DFT results

| Formula | Symmetry | Case | Method | Remark | Result |
|---|---|---|---|---|---|
| LiHSO4 (lithium hydrogen sulfate) | P2_1/c | p-type conduction | HSE06 + spin-orbit coupling | The holes are so heavy that they may hop rather than move in bands, which the calculation assumes | Seebeck coefficient at 900 K and a carrier concentration of 1e+18 cm⁻³ 895 μV/K; Seebeck coefficient at 900 K and a carrier concentration of 1e+19 cm⁻³ 697 μV/K; Seebeck coefficient at 900 K and a carrier concentration of 1e+20 cm⁻³ 499 μV/K; Seebeck coefficient at 900 K and a carrier concentration of 1e+21 cm⁻³ 300 μV/K |
| BaSrOTe | P4/nmm | p-type conduction | r²SCAN + spin-orbit coupling | - | Seebeck coefficient at 900 K and a carrier concentration of 1e+18 cm⁻³ 761 μV/K; Seebeck coefficient at 900 K and a carrier concentration of 1e+19 cm⁻³ 563 μV/K; Seebeck coefficient at 900 K and a carrier concentration of 1e+20 cm⁻³ 366 μV/K; Seebeck coefficient at 900 K and a carrier concentration of 1e+21 cm⁻³ 175 μV/K |
| hexagonal zirconium monoxide | - | p-type conduction | r²SCAN + spin-orbit coupling | The undoped crystal's own electrons and holes change the coefficient by 10 μV/K or more up to 10²⁰ per cm³ at 300 K, up to 10²¹ at 600 K and up to 10²¹ at 900 K, and the second set's often at heavier doping and lower temperature too. Those values hang on the overlap, and on giving electrons and holes the same relaxation time. r2SCAN can close a real gap. HSE06 gives these bands no gap | Seebeck coefficient at 900 K and a carrier concentration of 1e+18 cm⁻³ 2 μV/K; Seebeck coefficient at 900 K and a carrier concentration of 1e+19 cm⁻³ 4 μV/K; Seebeck coefficient at 900 K and a carrier concentration of 1e+20 cm⁻³ 25 μV/K; Seebeck coefficient at 900 K and a carrier concentration of 1e+21 cm⁻³ 67 μV/K |
| CdGa4P4S | R3m | p-type conduction | HSE06 + spin-orbit coupling | - | Seebeck coefficient at 900 K and a carrier concentration of 1e+18 cm⁻³ 642 μV/K; Seebeck coefficient at 900 K and a carrier concentration of 1e+19 cm⁻³ 444 μV/K; Seebeck coefficient at 900 K and a carrier concentration of 1e+20 cm⁻³ 253 μV/K; Seebeck coefficient at 900 K and a carrier concentration of 1e+21 cm⁻³ 109 μV/K |
| WC-type molybdenum monocarbide | - | electrons in the conduction band | r²SCAN + spin-orbit coupling | The undoped crystal's own electrons and holes change the coefficient by 10 μV/K or more up to 10²¹ per cm³ at 300 K, up to 10²¹ at 600 K and up to 10²¹ at 900 K, and the second set's often at heavier doping and lower temperature too. Those values, of which some even have their sign reversed, hang on the overlap, and on giving electrons and holes the same relaxation time. r2SCAN can close a real gap. HSE06 gives these bands no gap | Seebeck coefficient at 900 K and a carrier concentration of 1e+18 cm⁻³ 17 μV/K; Seebeck coefficient at 900 K and a carrier concentration of 1e+19 cm⁻³ 17 μV/K; Seebeck coefficient at 900 K and a carrier concentration of 1e+20 cm⁻³ 17 μV/K; Seebeck coefficient at 900 K and a carrier concentration of 1e+21 cm⁻³ 16 μV/K |
| ordered Ga0.8Al0.2Sb | R3m | p-type conduction | HSE06 + spin-orbit coupling | - | Seebeck coefficient at 900 K and a carrier concentration of 1e+18 cm⁻³ 458 μV/K; Seebeck coefficient at 900 K and a carrier concentration of 1e+19 cm⁻³ 349 μV/K; Seebeck coefficient at 900 K and a carrier concentration of 1e+20 cm⁻³ 168 μV/K |
| C8H7CuO2S | Pc | electrons in the conduction band | r²SCAN + spin-orbit coupling | The undoped crystal's own electrons and holes change the coefficient by 10 μV/K or more up to 10¹⁸ per cm³ at 900 K, and the second set's often at heavier doping and lower temperature too. Those values hang on the gap, and on giving electrons and holes the same relaxation time. r2SCAN usually makes a gap too narrow. HSE06 gives these bands a gap of 2.22 eV | Seebeck coefficient at 900 K and a carrier concentration of 1e+18 cm⁻³ -655 μV/K; Seebeck coefficient at 900 K and a carrier concentration of 1e+19 cm⁻³ -467 μV/K; Seebeck coefficient at 900 K and a carrier concentration of 1e+20 cm⁻³ -274 μV/K; Seebeck coefficient at 900 K and a carrier concentration of 1e+21 cm⁻³ -115 μV/K |
| ZrNbO4F | P222_1 | p-type conduction | HSE06 + spin-orbit coupling | - | Seebeck coefficient at 900 K and a carrier concentration of 1e+18 cm⁻³ 794 μV/K; Seebeck coefficient at 900 K and a carrier concentration of 1e+19 cm⁻³ 596 μV/K; Seebeck coefficient at 900 K and a carrier concentration of 1e+20 cm⁻³ 398 μV/K; Seebeck coefficient at 900 K and a carrier concentration of 1e+21 cm⁻³ 210 μV/K |
| RbSbBrF3 | P-1 | p-type conduction | HSE06 + spin-orbit coupling | The holes are so heavy that they may hop rather than move in bands, which the calculation assumes | Seebeck coefficient at 900 K and a carrier concentration of 1e+18 cm⁻³ 788 μV/K; Seebeck coefficient at 900 K and a carrier concentration of 1e+19 cm⁻³ 589 μV/K; Seebeck coefficient at 900 K and a carrier concentration of 1e+20 cm⁻³ 390 μV/K; Seebeck coefficient at 900 K and a carrier concentration of 1e+21 cm⁻³ 188 μV/K |
| Sr2Pd3P3 | Immm | electrons in the conduction band | r²SCAN + spin-orbit coupling | The undoped crystal's own electrons and holes change the coefficient by 10 μV/K or more up to 10²¹ per cm³ at 300 K, up to 10²¹ at 600 K and up to 10²¹ at 900 K, and the second set's often at heavier doping and lower temperature too. Those values, of which some even have their sign reversed, hang on the overlap, and on giving electrons and holes the same relaxation time. r2SCAN can close a real gap. HSE06 gives these bands no gap | Seebeck coefficient at 900 K and a carrier concentration of 1e+18 cm⁻³ -2 μV/K; Seebeck coefficient at 900 K and a carrier concentration of 1e+19 cm⁻³ -2 μV/K; Seebeck coefficient at 900 K and a carrier concentration of 1e+20 cm⁻³ -2 μV/K; Seebeck coefficient at 900 K and a carrier concentration of 1e+21 cm⁻³ -3 μV/K |
| thortveitite-type magnesium pyroarsenate | - | electrons in the conduction band | r²SCAN + spin-orbit coupling | - | Seebeck coefficient at 900 K and a carrier concentration of 1e+18 cm⁻³ -528 μV/K; Seebeck coefficient at 900 K and a carrier concentration of 1e+19 cm⁻³ -331 μV/K; Seebeck coefficient at 900 K and a carrier concentration of 1e+20 cm⁻³ -151 μV/K |
| BaGa2As2O7 | R32 | p-type conduction | r²SCAN + spin-orbit coupling | - | Seebeck coefficient at 900 K and a carrier concentration of 1e+18 cm⁻³ 855 μV/K; Seebeck coefficient at 900 K and a carrier concentration of 1e+19 cm⁻³ 656 μV/K; Seebeck coefficient at 900 K and a carrier concentration of 1e+20 cm⁻³ 458 μV/K; Seebeck coefficient at 900 K and a carrier concentration of 1e+21 cm⁻³ 258 μV/K |
| C8H8O4Zn | P-1 | holes | r²SCAN + spin-orbit coupling | The holes are so heavy that they may hop rather than move in bands, which the calculation assumes | Seebeck coefficient at 900 K and a carrier concentration of 1e+18 cm⁻³ 761 μV/K; Seebeck coefficient at 900 K and a carrier concentration of 1e+19 cm⁻³ 562 μV/K; Seebeck coefficient at 900 K and a carrier concentration of 1e+20 cm⁻³ 363 μV/K; Seebeck coefficient at 900 K and a carrier concentration of 1e+21 cm⁻³ 156 μV/K |
| Ag2MgSnS4 | P-42m | p-type conduction | r²SCAN + spin-orbit coupling | The undoped crystal's own electrons and holes change the coefficient by 10 μV/K or more up to 10¹⁹ per cm³ at 900 K, and the second set's often at heavier doping and lower temperature too. Those values hang on the gap, and on giving electrons and holes the same relaxation time. r2SCAN usually makes a gap too narrow. HSE06 gives these bands a gap of 1.58 eV | Seebeck coefficient at 900 K and a carrier concentration of 1e+18 cm⁻³ 243 μV/K; Seebeck coefficient at 900 K and a carrier concentration of 1e+19 cm⁻³ 579 μV/K; Seebeck coefficient at 900 K and a carrier concentration of 1e+20 cm⁻³ 392 μV/K; Seebeck coefficient at 900 K and a carrier concentration of 1e+21 cm⁻³ 205 μV/K |
| ordered PbZr0.75Ti0.25O3 | Cm | electrons in the conduction band | r²SCAN + spin-orbit coupling | - | Seebeck coefficient at 900 K and a carrier concentration of 1e+18 cm⁻³ -666 μV/K; Seebeck coefficient at 900 K and a carrier concentration of 1e+19 cm⁻³ -468 μV/K; Seebeck coefficient at 900 K and a carrier concentration of 1e+20 cm⁻³ -279 μV/K; Seebeck coefficient at 900 K and a carrier concentration of 1e+21 cm⁻³ -121 μV/K |
| BiAsO4 | I41/a | electrons | r²SCAN + spin-orbit coupling | - | Seebeck coefficient at 900 K and a carrier concentration of 1e+18 cm⁻³ -717 μV/K; Seebeck coefficient at 900 K and a carrier concentration of 1e+19 cm⁻³ -519 μV/K; Seebeck coefficient at 900 K and a carrier concentration of 1e+20 cm⁻³ -322 μV/K; Seebeck coefficient at 900 K and a carrier concentration of 1e+21 cm⁻³ -140 μV/K |
| YAlO3 (yttrium orthoaluminate) | R-3c | p-type conduction | HSE06 + spin-orbit coupling | - | Seebeck coefficient at 900 K and a carrier concentration of 1e+18 cm⁻³ 809 μV/K; Seebeck coefficient at 900 K and a carrier concentration of 1e+19 cm⁻³ 611 μV/K; Seebeck coefficient at 900 K and a carrier concentration of 1e+20 cm⁻³ 416 μV/K; Seebeck coefficient at 900 K and a carrier concentration of 1e+21 cm⁻³ 235 μV/K |
| ordered Ba0.875Sr0.125TiO3 | I4mm | electrons in the conduction band | HSE06 + spin-orbit coupling | - | Seebeck coefficient at 900 K and a carrier concentration of 1e+18 cm⁻³ -665 μV/K; Seebeck coefficient at 900 K and a carrier concentration of 1e+19 cm⁻³ -467 μV/K; Seebeck coefficient at 900 K and a carrier concentration of 1e+20 cm⁻³ -272 μV/K; Seebeck coefficient at 900 K and a carrier concentration of 1e+21 cm⁻³ -99 μV/K |
| α-strontium phosphate | - | electrons in the conduction band | HSE06 + spin-orbit coupling | - | Seebeck coefficient at 900 K and a carrier concentration of 1e+18 cm⁻³ -586 μV/K; Seebeck coefficient at 900 K and a carrier concentration of 1e+19 cm⁻³ -391 μV/K; Seebeck coefficient at 900 K and a carrier concentration of 1e+20 cm⁻³ -221 μV/K; Seebeck coefficient at 900 K and a carrier concentration of 1e+21 cm⁻³ -119 μV/K |
| In2SnS | I-42d | p-type conduction | r²SCAN + spin-orbit coupling | The undoped crystal's own electrons and holes change the coefficient by 10 μV/K or more up to 10¹⁹ per cm³ at 300 K, up to 10²⁰ at 600 K and up to 10²⁰ at 900 K, and the second set's often at heavier doping and lower temperature too. Those values, of which some even have their sign reversed, hang on the gap, and on giving electrons and holes the same relaxation time. r2SCAN can close a real gap. HSE06 gives these bands a gap of 0.25 eV | Seebeck coefficient at 900 K and a carrier concentration of 1e+18 cm⁻³ -66 μV/K; Seebeck coefficient at 900 K and a carrier concentration of 1e+19 cm⁻³ -45 μV/K; Seebeck coefficient at 900 K and a carrier concentration of 1e+20 cm⁻³ 168 μV/K; Seebeck coefficient at 900 K and a carrier concentration of 1e+21 cm⁻³ 170 μV/K |
| CsTmS2 | R-3m | electrons in the conduction band | r²SCAN + spin-orbit coupling | - | Seebeck coefficient at 900 K and a carrier concentration of 1e+18 cm⁻³ -653 μV/K; Seebeck coefficient at 900 K and a carrier concentration of 1e+19 cm⁻³ -455 μV/K; Seebeck coefficient at 900 K and a carrier concentration of 1e+20 cm⁻³ -261 μV/K; Seebeck coefficient at 900 K and a carrier concentration of 1e+21 cm⁻³ -98 μV/K |
| pyrite-type MgSe2 | - | electrons in the conduction band | HSE06 + spin-orbit coupling | - | Seebeck coefficient at 900 K and a carrier concentration of 1e+18 cm⁻³ -760 μV/K; Seebeck coefficient at 900 K and a carrier concentration of 1e+19 cm⁻³ -561 μV/K; Seebeck coefficient at 900 K and a carrier concentration of 1e+20 cm⁻³ -364 μV/K; Seebeck coefficient at 900 K and a carrier concentration of 1e+21 cm⁻³ -174 μV/K |
| Bi2Al4O9 | Pbam | holes | r²SCAN + spin-orbit coupling | - | Seebeck coefficient at 900 K and a carrier concentration of 1e+18 cm⁻³ 786 μV/K; Seebeck coefficient at 900 K and a carrier concentration of 1e+19 cm⁻³ 588 μV/K; Seebeck coefficient at 900 K and a carrier concentration of 1e+20 cm⁻³ 390 μV/K; Seebeck coefficient at 900 K and a carrier concentration of 1e+21 cm⁻³ 198 μV/K |
| Ti2Ru3As2 | R3m | holes | r²SCAN + spin-orbit coupling | The undoped crystal's own electrons and holes change the coefficient by 10 μV/K or more up to 10¹⁸ per cm³ at 600 K and up to 10¹⁹ at 900 K, and the second set's often at heavier doping and lower temperature too. Those values hang on the gap, and on giving electrons and holes the same relaxation time. r2SCAN usually makes a gap too narrow. HSE06 gives these bands a gap of 0.86 eV | Seebeck coefficient at 900 K and a carrier concentration of 1e+18 cm⁻³ 165 μV/K; Seebeck coefficient at 900 K and a carrier concentration of 1e+19 cm⁻³ 273 μV/K; Seebeck coefficient at 900 K and a carrier concentration of 1e+20 cm⁻³ 258 μV/K; Seebeck coefficient at 900 K and a carrier concentration of 1e+21 cm⁻³ 111 μV/K |